Calculated properties

According to r2SCAN, a Ga atom (bonded to 5 O; 3.63 Å from the defect) at an O vacancy (charge 0; the missing O was bonded to 2 Ga and 1 Zn; nearest metals Ga at 1.4 Å, Ga at 1.6 Å, Zn at 2.4 Å, Ga at 3.1 Å and Ga at 3.3 Å) in amorphous Ga-Zn mixed oxide with a molar Ga-to-Zn ratio of 2:1 (remark: not checked against measurements; a learned potential made the glass; with the core hole its sign may differ) has an initial-state Ga 1s binding-energy shift (relative to its element's mean in the defect-free film) of -0.22 eV and an initial-state Ga 1s binding-energy shift (relative to the same atom without the defect) of -0.30 eV.

According to r2SCAN, a Ga atom (bonded to 4 O; 3.95 Å from the defect) at an O vacancy (charge +2; the missing O was bonded to 3 Ga; nearest metals Ga at 2.0 Å, Ga at 2.0 Å, Ga at 2.3 Å, Ga at 2.8 Å and Ga at 3.0 Å) in amorphous In-Ga oxide (In:Ga = 1:5) (remark: not checked against measurements; a learned potential made the glass; without the cell's charged background, about 0.2 eV higher per unit of positive charge; with the core hole its sign may differ) has an initial-state Ga 1s binding-energy shift (relative to its element's mean in the defect-free film) of 0.35 eV and an initial-state Ga 1s binding-energy shift (relative to the same atom without the defect) of 0.06 eV.